Computed values

r2SCAN predicts that the Si-terminated fluorite CoSi2(111) / 11.4 N atoms per nm² / Si-terminated fluorite CoSi2(111) junction (listed from the bottom up, close-packed rows parallel, the two leads twinned) (remark: an idealized interface; a lower structure may exist) has an average Bader charge per N atom in the interlayer of -2.35 e, a closest N-Si approach of 1.71 Å and a closest N-Co approach of 2.07 Å. r2SCAN gives the MnP-type NiSi(010) / about 10 Å of melt-quenched TaN / MnP-type NiSi(010) junction (the lowest in energy of 3 small samples, listed from the bottom up, close-packed rows parallel) (remark: a learned potential made the glass) an average Bader charge per N atom in the interlayer of -1.69 e and an average Bader charge per Ta atom in the interlayer of 1.80 e. r2SCAN predicts that the L12 Al3Sc(111) / 3.5 N atoms per nm² / L12 Al3Sc(111) junction (listed from the bottom up, close-packed rows parallel, the two leads twinned) (remark: an idealized interface) has an average Bader charge per N atom in the interlayer of -2.60 e, a closest N-Al approach of 1.99 Å and a closest N-Sc approach of 2.15 Å. r2SCAN predicts that the fcc iridium (111) junction containing 3.5 nitrogen atoms per square nanometre at the interface (listed from the bottom up, close-packed rows parallel, the two leads aligned) (remark: an idealized interface) has an average Bader charge per N atom in the interlayer of -0.93 e and a closest N-Ir approach of 1.90 Å. r2SCAN gives the L12 Al3Sc(111) / about 10 Å of melt-quenched TiN / L12 Al3Sc(111) junction (the lowest in energy of 3 small samples, listed from the bottom up, close-packed rows parallel, the two leads twinned) (remark: a learned potential made the glass; the film has reacted with the leads) an average Bader charge per N atom in the interlayer of -1.91 e and an average Bader charge per Ti atom in the interlayer of 1.48 e. r2SCAN gives the bcc Mo(110) / about 5 Å of melt-quenched TiN / bcc Mo(110) junction (the lowest in energy of 3 small samples, listed from the bottom up, close-packed rows parallel) (remark: a learned potential made the glass; the film has reacted with the leads) an average Bader charge per N atom in the interlayer of -1.71 e and an average Bader charge per Ti atom in the interlayer of 1.49 e. r2SCAN gives the bcc Mo(110) / about 10 Å of melt-quenched Ta3SiN2 / bcc Mo(110) junction (the lowest in energy of 3 small samples, listed from the bottom up, close-packed rows parallel) (remark: a learned potential made the glass) an average Bader charge per N atom in the interlayer of -1.70 e, an average Bader charge per Ta atom in the interlayer of 1.33 e and an average Bader charge per Si atom in the interlayer of -0.81 e. r2SCAN gives the bcc Mo(110) / 7.2 N atoms per nm² / hcp Ru(0001) junction (listed from the bottom up, matched at 14:15 surface cells, strained by up to 1.4%, each crystal's close-packed rows turned from the last one's by 11°) (remark: an idealized interface) an average Bader charge per N atom in the interlayer of -1.49 e, a closest N-Mo approach of 2.00 Å and a closest N-Ru approach of 3.40 Å. r2SCAN gives bcc-W(110)/N/bcc-W(110) with an interfacial N areal density of 3.5 nm⁻² (listed from the bottom up, close-packed rows parallel) (remark: an idealized interface) an average Bader charge per N atom in the interlayer of -1.50 e and a closest N-W approach of 2.04 Å. r2SCAN predicts that the hcp Ru(0001) / 7 N atoms per nm² / hcp Ru(0001) junction (listed from the bottom up, close-packed rows parallel) (remark: an idealized interface) has an average Bader charge per N atom in the interlayer of -1.11 e and a closest N-Ru approach of 2.00 Å. r2SCAN gives a ~10 Å melt-quenched Ta3SiN2 barrier between hcp Ru(0001) contacts (the lowest in energy of 3 small samples, listed from the bottom up, close-packed rows parallel) (remark: a learned potential made the glass) an average Bader charge per N atom in the interlayer of -1.70 e, an average Bader charge per Ta atom in the interlayer of 1.45 e and an average Bader charge per Si atom in the interlayer of -0.27 e. r2SCAN predicts that the hcp Ru(0001) / 7.2 N atoms per nm² / CsCl-type RuAl(110) junction (listed from the bottom up, matched at 15:8 surface cells, strained by up to 2%, close-packed rows parallel) (remark: an idealized interface; a lower structure may exist) has an average Bader charge per N atom in the interlayer of -1.37 e, a closest N-Al approach of 1.89 Å and a closest N-Ru approach of 1.92 Å.